Ca3Sb2 (P-3m1): calculated and measured properties

### Formation energy
| source | value | notes |
|---|---|---|
| r2SCANh | -1.23 eV/atom | calculated |
| HSE | -1.121 eV/atom | calculated |
| r2SCAN+rVV10 | -1.187 eV/atom | calculated |
| r²SCAN | -1.198 eV/atom | calculated |
| lab | -728 kJ/mol, or -1.51 eV/atom | formation enthalpy, La2O3 type (D5_2), 298 K |
| lab | -728 kJ/mol, or -1.509 eV/atom | formation enthalpy, hexagonal, 298 K |